## low-density a-InGaZnO4 (ρ = 5.24 g/cm³), In atom (bonded to 6 O; 3.96 Å from the defect) at interstitial H (charge -1; as a hydroxyl; nearest metals Zn at 2.5 Å, Ga at 2.5 Å, In at 2.6 Å, In at 2.7 Å and Zn at 3.0 Å)
DFT-r2SCAN results
remark: such values missed their lab check, which had only other elements; a learned potential made the glass; metals trap two of the electrons, and in HSE06 such forms are almost never as stable as charge +1; includes a lasting rearrangement of the glass
¹¹⁵In nuclear quadrupole coupling constant (C_Q): -235 MHz
electric field gradient asymmetry parameter: 0.47